Q: What does PET-OMat-S (machine-learned potential) give for neutral interstitial gallium in In2GaAlP4 in Pmm2 (32 atoms per supercell, pure elements as reference)?
A: The defect formation energy is 2.41 eV.

Task: estimate the WC result for LuN in Fm-3m.
Answer: bulk modulus 170 GPa

Task: estimate the PBEsol result for the calcium hexaboride (110) surface in Pm-3m (d_slab = 8.8 Å).
Answer: surface energy 3.11 J/m²

Task: estimate the PBE result for La2PbSnO6 in R-3.
Answer: lattice constant a 6.220 Å and lattice constant c 14.84 Å